Computed values

1. t-Hf0.5Zr0.5O2 (101) slab in vacuum (P42/nmc, 6 cation layers), indexed on a 3.6 × 3.6 × 5.2 Å cell, Hf and Zr in alternate planes, with 2 H2O taken up on each face, doped with 2 Gd for Hf and 1 O vacancy per 45 Å² cell, dopants in the outermost cation layer at the face with the higher vacuum level before doping: PBEsol on r²SCAN+rVV10 geometries (remark: not checked against measurements; sensitive to the arrangement of H) change on doping in the vacuum-level step (face with the higher vacuum level before doping minus face with the lower vacuum level before doping) -1.54 eV
2. a free-standing (001) film of 6 cation layers cut from polar orthorhombic (Pca21) ZrO2, polar axis c, 1×2 cell, with 2 × (OH⁻ added on the positive face and H⁺ added on the negative face), doped with 1 Mg for Zr and 1 O vacancy per 53 Å² cell, dopants in the outermost cation layer at the polarization's negative face: LDA on r²SCAN+rVV10 geometries (remark: not checked against measurements; sensitive to the arrangement of H) change on doping in the vacuum-level step (polarization's positive face minus polarization's negative face) -1.02 eV
3. unsupported (-111) nanosheet comprising 6 cationic layers of m-ZrO2 (P21/c), with 2 H2O taken up on each face, doped with 1 La for Zr and 1 interstitial H per 44 Å² cell, dopants in the outermost cation layer: r²SCAN+rVV10 (remark: not checked against measurements; sensitive to the arrangement of H) change on doping in the vacuum-level step (face near the dopants minus far face) -0.68 eV
4. slab model of the orthorhombic Pca21 Hf0.5Zr0.5O2 (111) surface (free-standing, 6 cation layers), c polar axis, Hf and Zr ordered in alternate planes, 1×2 lateral cell, 2 pairs of OH⁻ (positive face) and H⁺ (negative face), 2 Y at Hf sites plus 1 O vacancy per 91 Å² cell, dopants in the surface cation layer of the negative face: r²SCAN on r²SCAN+rVV10 geometries (remark: not checked against measurements; includes a lasting rearrangement of the host; sensitive to the arrangement of H) change on doping in the vacuum-level step (polarization's positive face minus polarization's negative face) 0.52 eV
5. slab model of the orthorhombic Pca21 HfO2 (001) surface (free-standing, 6 cation layers), bulk polarization along c, 1×2 supercell (52 Å²) containing 1 Mg in place of Hf in the central layers and 1 O vacancy, with 2 OH⁻ bound to the positive termination and as many H⁺ to the negative: LDA on r²SCAN+rVV10 geometries (remark: not checked against measurements; the doped film is only metastable; includes a lasting rearrangement of the host; includes a rearrangement of a face; sensitive to the arrangement of H; its sign can depend on which middle layer the dopants took) change on doping in the vacuum-level step (polarization's positive face minus polarization's negative face) -1.27 eV
6. slab model of the orthorhombic Pca21 ZrO2 (111) surface (free-standing, 6 cation layers), c-polarized, +P face with 1 extra OH⁻ and −P face with 1 extra H⁺, doped 2 Al for Zr with 1 O vacancy per 46 Å² cell, dopants central: r²SCAN on r²SCAN+rVV10 geometries (remark: not checked against measurements; sensitive to the arrangement of H; its sign can depend on which middle layer the dopants took) change on doping in the vacuum-level step (polarization's positive face minus polarization's negative face) 0.28 eV
7. a free-standing (111) film of 6 cation layers cut from polar orthorhombic (Pca21) HfO2, polar axis c, 1×2 cell, with 2 × (OH⁻ added on the positive face and H⁺ added on the negative face), doped with 2 Y for Hf and 1 O vacancy per 90 Å² cell, dopants in the middle layers: PBEsol on r²SCAN+rVV10 geometries (remark: not checked against measurements; sensitive to the arrangement of H; its sign can depend on which middle layer the dopants took) change on doping in the vacuum-level step (polarization's positive face minus polarization's negative face) -0.40 eV
8. unsupported (-111) nanosheet comprising 6 cationic layers of m-Hf0.5Zr0.5O2 (P21/c), Hf and Zr in alternate planes, with 2 H2O taken up on each face, doped with 1 Ti for Hf per 44 Å² cell, dopants in the middle layers: r²SCAN on r²SCAN+rVV10 geometries (remark: not checked against measurements; sensitive to the arrangement of H; its sign can depend on which middle layer the dopants took) change on doping in the vacuum-level step (face with the higher vacuum level before doping minus face with the lower vacuum level before doping) 0.11 eV